Computed values

With r2SCAN, we obtain for Hf2O3Se (P21/c, no. 14) a V/N of 13 Å3/atom.